Within DFT-PBE, Ti6SeS5 [P-6m2] (remark: doubtful: the average over energy may be far from the value at the Fermi level itself, and can even change the other way) is found to have a DOS within ~0.4 eV of E_F of 0.632 states/eV per atom.
Within DFT-PBE, Pb_Bi in NiAs-type BiNi [P6_3/mmc] (1/16 substitution) (remark: doubtful: it includes the strain energy of another functional's geometry) is found to have an energy of substitution of 0.19 eV.
Within DFT (r2SCAN), neutral V_Fe in L10 FeNi (32-atom simulation cell, Ni-rich chemical potentials) (remark: doubtful: it includes the strain energy of another functional's geometry) is found to have a defect formation energy of 1.73 eV.
the alpha-GeTe (11-20) surface [R3m] (8.3 Å thick) was studied in HSE06@PBE, where its ionization energy equals 4.75 eV.